| formula | space group | experiment | method | result |
|---|---|---|---|---|
| MgCu$_{2}$ Laves phase | - | C44 = 42.3 GPa | LAK | stiffness matrix element C33 128 GPa; stiffness matrix element C44 45.2 GPa; stiffness matrix element C66 45.2 GPa |
| Li (lithium metal) | Im$\bar{3}$m, #229 | - | vdW-DF3-opt2 | stiffness matrix element C33 15.0 GPa |
| B1 lithium chloride | - | C44 = 24.6 GPa (NaCl structure, single crystal, 298 K, adiabatic, ultrasonic) | LAK | stiffness matrix element C33 57.8 GPa; stiffness matrix element C44 27.8 GPa; stiffness matrix element C66 27.8 GPa |
| body-centered cubic rubidium | - | C44 = 1.71 GPa (cubic, single crystal, 170 K) | MS2 | stiffness matrix element C33 3.2 GPa; stiffness matrix element C44 2.1 GPa; stiffness matrix element C66 2.1 GPa |
| LiH (lithium hydride) | Fm$\bar{3}$m, #225 | C44 = 45.01 GPa (single crystal, 298 K, natural Li isotopes, adiabatic) | SCAN | stiffness matrix element C33 83.6 GPa; stiffness matrix element C44 51.9 GPa; stiffness matrix element C66 51.9 GPa |